Simulation summary

## W(110) surface with a 1/2 ML (2×1) oxygen overlayer in threefold sites, surface W atom (bonded to O and 10 W, and to Cl of the adsorbate; 1.2 Å below the adsorbate-free surface's top heavy atom; one of 3 alike) beside the adsorbed product of the step HfCl4 → HfCl3* + Cl*, θ = 0.88 nm⁻²
RPBE ΔSCF on r²SCAN+rVV10 geometries results
remark: its lab check passed, but had no case like this; the product may have lower forms
BE(W 4f7/2) relative to the Fermi edge with single-line experimental calibration: 31.58 eV
XPS chemical shift of W 4f7/2 from the substrate component: 0.19 eV